First-principles data

Al(CH3) adsorbed on Ru(0001), surface cell area 1.02 nm² by rev-vdW-DF2 => work function at a coverage of 1.0 per nm² 5.01 eV, average net Bader charge on each adsorbate at 1.0 nm^-2 1.06 e, work function at a coverage of 5.9 per nm² 4.66 eV, average net Bader charge on each adsorbate at 5.9 nm^-2 1.09 e, work function at a coverage of 6.9 per nm² 4.66 eV, average net Bader charge on each adsorbate at 6.9 nm^-2 1.09 e